Calculated properties

According to optB88-vdW, hexagonal BaCaRh$_6$Ge$_4$ (P6/mmm) has a calculated E$_{gap}$ of 0.0 eV.
At the PBEsol level, the (10-10) surface of Mg3Ag2Ga4Al2 (P-3m1) (7.6 Å film) shows a calculated E$_{gap}$ of 0.0 eV.